crystal & space group & method & long-time d-shell moment in the paramagnet (maximum over sites) [Bohr magnetons] & highest instantaneous on-site magnetic moment of the d electrons [Bohr magnetons] & effective mass enhancement \\
\hline
BaSrCo$_2$Ga$_2$Sn$_4$ & Amm2 & PBEsol+DMFT & 0.239 & 1.379 & 1.268 \\